* CoNiF4 (Cmmm, #65), neutral Co_Ni, supercell of 24 atoms: DFT-PBE mean outward shift of the defect site's first shell of neighbours 0.017 Å, largest shift of a host atom 0.028 Å
* wurtzite aluminum arsenide (P63mc, #186), neutral As_Al, supercell of 36 atoms: DFT-r2SCAN mean outward shift of the defect site's first shell of neighbours 0.137 Å, largest shift of a host atom 0.140 Å
* TiIrO4 (Cmmm), neutral O vacancy (next to 2 Ir and 1 Ti), 24-atom cell: DFT-r2SCAN mean outward shift of the defect site's first shell of neighbours -0.048 Å, largest shift of a host atom 0.097 Å
* PdSe2 (Pa-3), neutral Pd vacancy, 24-atom cell: DFT-PBEsol mean outward shift of the defect site's first shell of neighbours 0.001 Å, largest shift of a host atom 0.076 Å